First-principles data

crystal	system	theory	remark	result
an O vacancy near the interface of amorphous HfO2 on amorphous InGa3Zn2O8	2.0 Å into the amorphous HfO2 from interface 2, total charge +2, reaction: H in the O vacancy + H on a nearby anion → the vacancy + H2	HSE06	one path at one site in one model; the reactants have a lower arrangement; not checked against measurements	activation energy of the forward reaction 0.97 eV; energy of the final state relative to the initial state 0.88 eV
reaction tmm* → CH2C(CH)CH2* + H* on Mo(111)	tmm: trimethylenemethane	RPBE//rev-vdW-DF2	not checked against measurements	reaction energy with each species adsorbed separately 0.12 eV
the aqueous cleavage of the Si-O bond of Si(OH)3-OSiH3 (a cluster model of SiO2) by two HF	3 further explicit waters, etchant at 1 mol/L, its parts already together, associative path	ωB97M-V/SMD//B3LYP-D4	this method missed its lab check	electronic energy ΔE of the product complex referenced to the free reactants -48.4 kJ mol⁻¹
isolated system of one neutral copper atom and one neutral tin atom	μ < 0 if Sn is δ−, lowest-energy electronic solution found	scalar-relativistic r²SCAN	-	dipole moment at a separation of 1.3 Å 0.31 D; dipole moment at a separation of 1.4 Å 0.05 D; dipole moment at a separation of 1.5 Å -0.25 D; dipole moment at a separation of 1.6 Å -0.33 D; dipole moment at a separation of 1.8 Å -0.65 D; dipole moment at a separation of 2 Å -0.77 D